## hydrogen-terminated Si(001) 2×1 surface, band of the Ge-H stretch of GeH bonded to Ge and two Si (2 modes per cell) at the reacting site after the step H* + H* → H2(g) (with one atom from each of two neighbouring top atoms that aren't dimerised (GeH-H and GeH-H); each site atom also has an outer H), computational cell 2.4 nm² in area
rev-vdW-DF2 results
remark: the product may have lower forms
intensity-weighted average harmonic wavenumber: 1982 cm⁻¹

## hydroxylated (101) face of α-cristobalite SiO$_{2}$ with 4.9 OH nm⁻² present as single silanols, band of the umbrella of CH3 bonded to C (2 modes per cell) at the reacting site after the step O-H* + Hf(MeCp)2Me(OMe) → O-Hf(MeCp)2(OMe)* + CH4, computational cell 1.6 nm² in area
r2SCAN+rVV10 results
remark: such values missed their lab check in r2SCAN+rVV10; the product may have lower forms
intensity-weighted average harmonic wavenumber: 1403 cm⁻¹

## monoclinic HfO$_{2}$ in No. 14, tin–nitrogen defect pair (Sn$_{Hf}$–N$_{O}$), charge +4, at a 3-fold site of O, C1 symmetry, local vibrational mode: the 2nd highest of 2, an asymmetric O-N-O stretch
PBEsol at r2SCAN's lattice results
remark: its lab check passed, but had no case like this
harm. freq.: 914 cm⁻¹

## H-terminated Ge(100)-(2×1) (one H per dimer atom), band of the rock of CH3 bonded to N (mixed with the N-C stretch of CH2 bonded to C and N; the higher in wavenumber of 2 such; 3 modes per cell) at the reacting site after the step Ge-H* + Hf(NEtMe)4 → Ge-Hf(NEtMe)3* + HNEtMe, computational cell 1.3 nm² in area
r2SCAN+rVV10 results
remark: the product may have lower forms
intensity-weighted average harmonic wavenumber: 1259 cm⁻¹

## alpha-Al$_{2}$O$_{3}$ in No. 167, nitrogen–germanium defect pair (N$_{O}$–Ge$_{Al}$), charge 0, C1 symmetry, local vibrational mode: the only one
r²SCAN results
remark: its lab check passed, but had no case like this
harm. freq.: 943 cm⁻¹
harmonic vibrational frequency with the defect's ¹⁴N replaced by ¹⁵N: 918 cm⁻¹

## hexagonal GaN, fluorine–boron defect pair (F$_{N}$–B$_{Ga}$), charge +2, Cs symmetry, local vibrational mode: the 7th highest of 9, in a phonon gap
r²SCAN results
remark: its lab check passed, but had no case like this
harm. freq.: 429 cm⁻¹
harmonic LVM frequency for ¹⁰B instead of ¹¹B at the defect B site: 434 cm⁻¹

## amorphous Si3N4 with 4.3 F and 4.3 NH per nm², band of the bend of NH bonded to two Si (the lower in wavenumber of 2 such; one mode per cell), 1.2 nm² cell
r2SCAN+rVV10 results
remark: such values missed their lab check in r2SCAN+rVV10; one small patch, and a learned potential made the glass
harm. freq.: 1025 cm⁻¹
ν̃_harm with H replaced by ²H: 811 cm⁻¹

## gaseous TiF(OH), name: fluoro(hydroxo)titanium
ωB97X-D3(BJ) results
ω_1 (harmonic, 6 modes in ascending order): 88 cm⁻¹
ω_2 (harmonic, 6 modes in ascending order): 409 cm⁻¹
ω_3 (harmonic, 6 modes in ascending order): 436 cm⁻¹
ω_4 (harmonic, 6 modes in ascending order): 625 cm⁻¹
ω_5 (harmonic, 6 modes in ascending order): 765 cm⁻¹
ω_6 (harmonic, 6 modes in ascending order): 3997 cm⁻¹

## NH$_{2}$/H-terminated AlN(10$\bar{1}$0) (one NH$_{2}$ on each surface Al, one H on each surface N), band of the antisymmetric deformation of CH3 bonded to C (mixed with the antisymmetric deformation of CH3 bonded to N; scissor of CH2 bonded to C and N; 5 modes per cell) at the reacting site after the step N-H* + Hf(NEtMe)4 → N-Hf(NEtMe)3* + HNEtMe, computational cell 0.9 nm² in area
rev-vdW-DF2 results
remark: the product may have lower forms
intensity-weighted average harmonic wavenumber: 1428 cm⁻¹